{"formula": "reaction Ti(CH3)2Cp2* → Ti(CH3)2(Cp)* + (Cp)* on Si/Ti-terminated Ti5Si3(0001)", "xc": "harmonic transition-state theory on RPBE//rev-vdW-DF2", "remark": "the program warned about an electronic state; the path may rise further; only an estimate, as no saddle converged", "lg(k_fwd/s⁻¹) at 200 °C": 8.4, "lg(k_fwd/s⁻¹) at 300 °C": 9.2, "lg(k_fwd/s⁻¹) at 400 °C": 9.7, "common logarithm of the rate constant of the back reaction in s⁻¹ per site, at 300 °C and unit coverages": -4.5, "log10 of the reactive uptake coefficient per gas-surface collision at T = 300 °C": -7.7}
{"formula": "loss of one I atom from adsorbed CH₃CH₂I to the Ru(0001) surface, leaving C₂H₅* and I*, at a chlorine precoverage of 5.9 atoms per nm²", "case": "surface cell area 1.02 nm²", "xc": "harmonic transition-state theory on optB88-vdW//rev-vdW-DF2", "remark": "the same calculation in rev-vdW-DF2 missed its lab check on clean surfaces' barriers", "lg(k_fwd/s⁻¹) at 200 °C": 2.3, "lg(k_fwd/s⁻¹) at 300 °C": 4.1, "lg(k_fwd/s⁻¹) at 400 °C": 5.4, "common logarithm of the rate constant of the back reaction in s⁻¹ per site, at 300 °C and unit coverages": -3.5}
{"formula": "NbI₅* dissociation to NbI₄* + I* on the (101̄2) face of Si-terminated NbSi₂ carrying 3.3 N(CH₃)₂ per nm²", "case": "surface cell area 1.53 nm²", "xc": "harmonic transition-state theory on optB88-vdW//rev-vdW-DF2", "remark": "the same calculation in rev-vdW-DF2 missed its lab check on clean surfaces' barriers; the barrier may be too high, as the path starts above the reactants' lowest state; the saddle has no imaginary mode on a rigid slab; the surface itself rearranges; the layer rearranges into a higher form than its reference, and a lower one may exist; the search may have missed a lower arrangement of the layer; may be too fast, as any rise to the separated fragments isn't counted", "lg(k_fwd/s⁻¹) at 200 °C": 2.5, "lg(k_fwd/s⁻¹) at 300 °C": 4.2, "lg(k_fwd/s⁻¹) at 400 °C": 5.4, "log10 of the probability of reaction per impinging gas molecule at 300 °C, provided the layer does not block it": 0.0}
{"formula": "H₂O* + I* → HI* + OH* reaction on the θ phase of CuAl₂, (101) surface, Al/Cu-terminated", "xc": "harmonic transition-state theory on optB88-vdW//rev-vdW-DF2", "remark": "the same calculation in rev-vdW-DF2 missed its lab check on barriers", "lg(kf/s⁻¹) at 200 °C, site-normalised, unit coverages": 5.8, "lg(kf/s⁻¹) at 300 °C, site-normalised, unit coverages": 7.0, "lg(kf/s⁻¹) at 400 °C, site-normalised, unit coverages": 7.8, "common logarithm of the rate constant of the back reaction in s⁻¹ per site, at 300 °C and unit coverages": 11.6}
{"formula": "reaction Ru(acac)2(CO)2* → Ru(acac)2(CO)* + CO* on Al-terminated RuAl(100) precovered with 1.9 CH3CH(CH2)CH3 per nm²", "case": "1.61 nm² cell, acac: acetylacetonate", "xc": "harmonic transition-state theory on rev-vdW-DF2", "remark": "this method missed its lab check on clean surfaces' barriers; may be too fast, as any rise to the separated fragments isn't counted", "lg(k_fwd/s⁻¹) at 200 °C": 1.9, "lg(k_fwd/s⁻¹) at 300 °C": 3.6, "lg(k_fwd/s⁻¹) at 400 °C": 4.8, "log10 of the probability of reaction per impinging gas molecule at 300 °C, provided the layer does not block it": 0.0}
{"formula": "the reaction MoCl4* + SiH3* → MoCl3* + SiH3Cl* on Si-terminated Mo5Si3(110)", "xc": "harmonic transition-state theory on RPBE//rev-vdW-DF2", "remark": "a bond is so stretched that an adsorbate may be little more than its pieces; the barrier may be far too high, as the path may not begin at the reactant's lowest pose; the path may not begin at the reactant's pose", "lg(kf/s⁻¹) at 200 °C, site-normalised, unit coverages": -0.1, "lg(kf/s⁻¹) at 300 °C, site-normalised, unit coverages": 2.2, "lg(kf/s⁻¹) at 400 °C, site-normalised, unit coverages": 3.8}
{"formula": "Ti(CH₃)Cl₃* dissociation to Ti(CH₃)Cl₂* and Cl* on CH₃-precovered (8.8 nm⁻²), Si-terminated C54-TiSi₂(111)", "case": "surface cell area 1.36 nm²", "xc": "harmonic transition-state theory on rev-vdW-DF2", "remark": "this method missed its lab check on clean surfaces' barriers; the surface itself rearranges; an adsorbed state may be short-lived; it may split as it lands; the barrier may be too high, as the path starts above the reactants' lowest state; the layer rearranges into a higher form than its reference, and a lower one may exist; may include a further rebuilding of the surface; may be too fast, as any rise to the separated fragments isn't counted", "lg(k_fwd/s⁻¹) at 200 °C": -10.4, "lg(k_fwd/s⁻¹) at 300 °C": -6.6, "lg(k_fwd/s⁻¹) at 400 °C": -4.0}
{"formula": "the reaction Hf(N(CH3)2)4(NH2)* + H* → Hf(N(CH3)2)3(NH2)* + HN(CH3)2* on Hf/N-terminated HfN(100)", "xc": "harmonic transition-state theory on rev-vdW-DF2", "remark": "this method missed its lab check on barriers; a much lower path may exist", "lg(kf/s⁻¹) at 200 °C, site-normalised, unit coverages": -7.6, "lg(kf/s⁻¹) at 300 °C, site-normalised, unit coverages": -3.9, "lg(kf/s⁻¹) at 400 °C, site-normalised, unit coverages": -1.4, "common logarithm of the rate constant of the back reaction in s⁻¹ per site, at 300 °C and unit coverages": -3.4}
{"formula": "elementary step SiH₃CH₃* → CH₃* + SiH₃* over the Si termination of TaSi₂(101̄2) in the presence of preadsorbed tantalum (17.7 atoms/nm²)", "case": "surface cell area 1.53 nm²", "xc": "harmonic transition-state theory on RPBE//rev-vdW-DF2", "remark": "it may split as it lands; the layer has a lower arrangement that the search missed; the barrier may be too high, as the path starts above the reactants' lowest state", "lg(k_fwd/s⁻¹) at 200 °C": 3.8, "lg(k_fwd/s⁻¹) at 300 °C": 5.4, "lg(k_fwd/s⁻¹) at 400 °C": 6.6}
{"formula": "dissociation of adsorbed RhCl(PF₃)₂ into adsorbed Rh(PF₃)₂ and Cl on CH₃-precovered Rh(211) (7.9 CH₃ per nm²)", "case": "surface cell area 1.78 nm²", "xc": "harmonic transition-state theory on rev-vdW-DF2", "remark": "this method missed its lab check on clean surfaces' barriers; the layer rearranges into a higher form than its reference, and a lower one may exist; a pose with a barely broken bond is lower; an adsorbed state may be short-lived; the barrier may be too high, as the path starts above the reactants' lowest state; the saddle has no imaginary mode on a rigid slab; the search may have missed a lower arrangement of the layer; may be too fast, as any rise to the separated fragments isn't counted", "lg(k_fwd/s⁻¹) at 200 °C": 6.1, "lg(k_fwd/s⁻¹) at 300 °C": 7.2, "lg(k_fwd/s⁻¹) at 400 °C": 8.0}
{"formula": "Al–I scission step Al(N(CH₃)₂)3I* → Al(N(CH₃)₂)3* + I* on the Al-terminated D023 ZrAl₃(110) slab", "xc": "harmonic transition-state theory on r2SCAN+rVV10//rev-vdW-DF2", "remark": "the same calculation in rev-vdW-DF2 missed its lab check on barriers", "lg(k_fwd/s⁻¹) at 200 °C": 6.5, "lg(k_fwd/s⁻¹) at 300 °C": 7.6, "lg(k_fwd/s⁻¹) at 400 °C": 8.3, "common logarithm of the rate constant of the back reaction in s⁻¹ per site, at 300 °C and unit coverages": 1.1}
{"formula": "reaction Si2Cl6* → 2 SiCl3* on Ni/Si-terminated NiSi(111) precovered with 0.6 iPr-dad per nm²", "case": "1.54 nm² cell, iPr-dad: 1,4-diisopropyl-1,4-diazabutadiene", "xc": "harmonic transition-state theory on RPBE//rev-vdW-DF2", "remark": "only an estimate, as no saddle converged; may be too fast, as any rise to the separated fragments isn't counted; the reactant is unbound in this method, so this means little", "lg(k_fwd/s⁻¹) at 200 °C": 1.7, "lg(k_fwd/s⁻¹) at 300 °C": 3.5, "lg(k_fwd/s⁻¹) at 400 °C": 4.8}